Calculated properties

[revPBE] Ge8S4Te3Se (Cm) (remark: doubtful: it includes the strain energy of another functional's geometry): energy of mixing from Ge2SSe and Ge2STe in the Pmn21 structure = 2.974 meV/atom
[HSE] Ge₄S₂TeSe (#7) (remark: doubtful: it includes the strain energy of another functional's geometry): energy of mixing from Ge2SSe and Ge2STe in the Pmn21 structure = 3.363 meV/atom